r2SCAN predicts that V_N⁰ in Th3P4-type zirconium(IV) nitride (N-rich) has a defect formation energy of 2.65 eV.
r2SCAN predicts that V_Zr⁰ in ordered Hf0.25Zr0.75O2 (space group P1, triclinic) (1a position, fractional coordinates 0.53, 0.5, 0.06, zirconium-rich environment) has a defect formation energy of 15.49 eV.